Calculated properties

Al3BN4 [P-43m] (+1% biaxial strain in the (110) plane) was studied in LDA, where its volume equals 9.2 Å³/atom.
Within optB86b-vdW, monoclinic tritin tetraoxide [P2_1/c] is found to have a volume of 16.5 Å³/atom.
Within BEEF-vdW, orthorhombic SrYAgSe3 [Cmcm] is found to have a volume of 26.6 Å³/atom.
Within SevenNet-0 (machine-learned potential), orthorhombic WZr2TiN2 [Amm2] is found to have a volume of 14.5 Å³/atom.
monoclinic HfSnS3Se [Cm] was studied in rVV10 (remark: doubtful: it relaxed to a cell whose proportions differ from the given one's by over 8%), where its volume equals 24.1 Å³/atom.
tetragonal TaZnAl2 [I-4m2] was studied in WC, where its volume equals 15.4 Å³/atom.
tetragonal PrMn2GeSi [I4mm] was studied in SevenNet-0 (machine-learned potential), where its volume equals 17.3 Å³/atom.
orthorhombic ZrCu2Si2 [Fmmm] was studied in r²SCAN, where its volume equals 14.2 Å³/atom.
Within PET-MAD-S 1.6 (machine-learned potential), rhombohedral SrNiCl6 [R-3m] is found to have a volume of 24.2 Å³/atom.
Within GAM, TaWMo4 [P-3m1] is found to have a volume of 16.1 Å³/atom.
HgZnSe2 [P-4m2] (at 1.5 GPa) was studied in Stillinger-Weber (force field), where its volume equals 24.7 Å³/atom.
Within GGA-PBEsol, tetragonal Hg2STe [P-4m2] (biaxially strained by +1% in the (001) plane) is found to have a volume of 30.0 Å³/atom.